Computed values

formula, space group, case, method, remark, result, lab value
orthorhombic CaCl2, "Pnnm, No. 58", "Sb at the Ca position, 25% Sb", PW91, -, calculated widest band gap in the vicinity of the Fermi level 2.085 eV; calculated ε(lowest unoccupied) − ε(highest occupied) 0.550 eV, "undoped CaCl2 (Pnnm): band gap = 10.5 eV (single crystal, XPS and quantum yield)"
SnGeSb2Te2Se3, "Cm, No. 8", -, PW91, doubtful: it includes the strain energy of another functional's geometry, formation energy from the elements -0.20 eV atom⁻¹, -
NaO3Br(001), "P213, No. 198", 6.7 Å film, DFT-PBEsol, -, ionisation energy 6.79 eV, -
MgCdZn4O6, P3m1, "neutral O vacancy (site 3 of 6), 36-atom cell", DFT-r2SCAN, -, mean outward displacement of first-shell atoms from the defect site -0.199 Å; greatest distance moved by any host atom 0.331 Å, -